At the r2SCAN+rVV10 level, β-Si3N4(0001) with 6.0 NH2 and 6.0 NH per nm², after replacing 6.0 NH2 per nm² by F (1.50 nm² cell) shows a broken back-bond count per simulation cell of 0.0.

According to r2SCAN+rVV10//rev-vdW-DF2, the reaction Ru(cymene)(tmm)(g) + 4 CH3CH2OH(g) → Ru(s) + 4 CH3CHO(g) + 7 C2H4(g) (cymene: p-cymene, tmm: trimethylenemethane) (remark: this method missed its lab check, putting depositions too far uphill) has an electronic reaction energy ΔE$_r$ of 6.35 eV, a reaction Gibbs energy at 200 °C with all gaseous species at partial pressures of 1 bar of 0.67 eV, a reaction Gibbs energy at 300 °C with all gaseous species at partial pressures of 1 bar of -0.35 eV and a reaction Gibbs energy at 400 °C with all gaseous species at partial pressures of 1 bar of -1.36 eV.

According to HSE06 (partly with r2SCAN force constants) + T-matrix and Boltzmann transport, phosphorus at an interstitial site (P$_{\mathrm{i}}$) in AlN (charge -1, no free-carrier scattering, averaged over directions) (remark: the same calculation in r2SCAN missed its lab check on dopants that give free carriers; the defect's scattering is probably a little low; rough, as it's largely extrapolated to long waves) has a 300 K lattice thermal conductivity at a defect density of 1E21 cm-3 of 25.7 W/(m·K).

At the rev-vdW-DF2 level, subsurface fluorine occupying an interstitial position in Si-terminated tetragonal MoSi$_2$(112) (the most weakly bound atom of an adsorbed layer of 4.8 F atoms/nm² (4 per cell), with the others left on the surface, most stable site up to 2.15 Å deep) (remark: a host atom moved far off its site) shows a signed vertical distance of F above the clean slab's top atoms of -1.99 Å, a minimum F–Si interatomic distance of 1.77 Å, a minimum F–Mo interatomic distance of 2.20 Å, a distance between F and its nearest F neighbour in the adsorbed layer of 4.51 Å and a Bader effective charge of F of -0.91 e.

At the transition-state theory on HSE06-D3(BJ)//r2SCAN+rVV10 with a CCSD(T) cluster correction level, the reaction O-SiHCl2* + H → O-SiHCl* + HCl (ligand's removal by a hydrogen atom; following O-H* + SiHCl3 → O-SiHCl2* + HCl; the grafted Si is bonded to one O of the surface) on α-cristobalite SiO$_2$(101) slab with 4.9 single Si–OH groups per square nanometer of surface (1.63 nm² cell) (remark: not checked against measurements) shows a log10 of the gas-surface reaction rate per available site (s⁻¹) at a reactant partial pressure of 1 Torr and 100 °C of -7.7, a log10 of the gas-surface reaction rate per available site (s⁻¹) at a reactant partial pressure of 1 Torr and 200 °C of -4.9, a log10 of the gas-surface reaction rate per available site (s⁻¹) at a reactant partial pressure of 1 Torr and 300 °C of -3.1 and a log10 of the gas-surface reaction rate per available site (s⁻¹) at a reactant partial pressure of 1 Torr and 400 °C of -1.8.

At the r2SCAN + T-matrix and Boltzmann transport level, magnesium on a lattice site (Mg$_{\mathrm{C}}$) in cubic diamond (C) (charge -2, no free-carrier scattering, 1e20 defects/cm³) (remark: this method missed its lab check on dopants that give free carriers) shows a κ$_{lat}$ at 300 K with the defects modeled as pure mass disorder of 1210 W/(m·K) and a phonon thermal conductivity at 300 K with defect-induced force-constant changes but no mass difference of 712 W/(m·K).

According to HSE06 on r2SCAN geometries, a Ga atom (bonded to 5 O; to 6 O without the defect; 3.67 Å from the defect) at an O vacancy holding two H (charge 0; as two H on metals; the missing O was bonded to 3 In and 1 Zn; nearest metals In at 1.9 Å, In at 2.5 Å, In at 2.5 Å, Zn at 2.6 Å and In at 3.6 Å) in amorphous mixed oxide of indium, gallium and zinc in the atomic proportions 5:1:3 (remark: such values missed their lab check; a learned potential made the glass; the sign means little, as η is near 1) has a ⁷¹Ga quadrupole coupling C_Q (eQV_zz/h) of -17.7 MHz.

According to rev-vdW-DF2//r2SCAN+rVV10, the reaction Ti* + F* + Al(CH3)3(g) → Ti(CH3)* + AlF(CH3)2(g) at a top Ti atom (originally bonded to 4 O and 2 F) on fluorinated anatase TiO2(101), with 10.3 F per nm² (1.16 nm² cell) (remark: not checked against measurements; a state may be metastable) has a ΔE$_{uptake}$ of the ligand of -0.14 eV.

At the r2SCAN+rVV10 level, the reaction GeH4(g) → GeH3* + H* (dissociative adsorption; GeH3 goes to the Ge rest atom and H to the Ge adatom) at an adatom and the nearest rest atom (bare Ge and bare Ge) on adatom-reconstructed clean Ge(111)-2×2 (1.66 nm² cell) shows a zero-point energy correction to the activation energy from the adsorbed state of -0.05 eV, a ZPE correction to the transition state energy, referenced to the separated reactants of -0.04 eV, a change in the pre-reaction adsorption energy on including ZPE of 0.02 eV and a ΔE$_{ZPE}$ of the product state, referenced to the separated reactants of 0.02 eV.

At the HSE06 (relaxed in HSE06) level, H interstitial in amorphous In-Ga-Zn-O (In:Ga:Zn = 5:1:6) (mean over samples, Fermi level at the conduction band minimum, against ½H2) (remark: a learned potential made the glass; the activation energy is too high, to judge by measurements) shows a sum of the lowest formation energy and the long-range migration barrier, charge +1 of 0.02 eV.

At the transition-state theory on HSE06-D3(BJ)//r2SCAN+rVV10 level, the reaction O-H* + Hf(MeCp)2Me(OMe) → O-Hf(MeCp)2(OMe)* + CH4 (Hf(MeCp)2Me(OMe) = methoxo(methyl)bis(methylcyclopentadienyl)hafnium) on amorphous HfO2 with 6.7 OH per nm² (1.19 nm² cell, gas at 10 Pa) (remark: r2SCAN+rVV10 missed its lab check on sticking probabilities; a lower path may exist; one patch of a glass that a learned potential made; with estimated vibrations) shows an Arrhenius activation energy of the reaction from the adsorbed state at 250 °C of 1.10 eV, a decadic logarithm of the rate coefficient in s⁻¹ for reaction out of the adsorbed state at 250 °C of 0.0, a common logarithm of the rate coefficient for the reverse process (per second) at 250 °C of -8.7 and a log10 of the probability of reaction per gas-surface collision at 250 °C of -2.3.

According to harmonic transition-state theory on rev-vdW-DF2, the reaction MoO2Cl* → MoOCl* + O* on Mo(111) (remark: this method missed its lab check on barriers) has a log10 of the forward rate coefficient in s⁻¹ at 200 °C of 3.6, a log10 of the forward rate coefficient in s⁻¹ at 300 °C of 5.3, a log10 of the forward rate coefficient in s⁻¹ at 400 °C of 6.5 and a log10 of the reverse rate constant in s⁻¹ at 300 °C, per site at unit coverages of 7.7.

At the CCSD(T)//ωB97X-D3(BJ) level, the ionizing electron–molecule collision e + Cu(C$_2$H$_4$) → C$_2$H$_4$ + Cu⁺ + 2e in the gas phase (remark: not checked against measurements) shows a thermodynamic energy threshold E$_{thr}$ at 0 K of 8.01 eV.

At the ωB97M-V//ωB97X-D3(BJ) level, the gas-phase electron-impact dissociative ionization CoH(CO)$_3$ + e⁻ → H⁺ + Co(CO)$_3$ + 2e⁻ (remark: not checked against measurements; unsure, as CCSD(T) disagrees; the double hybrid and the other functionals disagree) shows a thermodynamic energy threshold E$_{thr}$ at 0 K of 15.67 eV.

According to r2SCAN + Boltzmann transport, body-centered cubic W(110) covered by a thin melt-quenched SiC overlayer (layer of 44 atoms per nm², mean of 2 samples, 114 Å² surface cell) (remark: this method missed its lab check; a learned potential made the layer) has a diffuse scattering fraction 1 - p (0 for specular scattering) of 0.657, a surface-scattering contribution to the resistivity–thickness product per surface, thick-film limit, averaged over current directions of 9.55 μΩ cm nm, a thickness-normalised excess resistivity Δρ·d for one surface of a thick film, current in the [001] direction of 12.49 μΩ cm nm and a thickness-normalised excess resistivity Δρ·d for one surface of a thick film, current in the [1$\bar{1}$0] direction of 6.62 μΩ cm nm.

At the r2SCAN level, a Zn atom (bonded to 4 O at 1.89 to 2.06 Å) in amorphous InGaZnO4 of low density (5.53 g/cm³) (defect-free, quenched sample 1) (remark: such values missed their lab check; a learned potential made the glass) shows a C_Q (e²qQ/h) of ⁶⁷Zn of -23.2 MHz and a quadrupolar asymmetry of 0.80.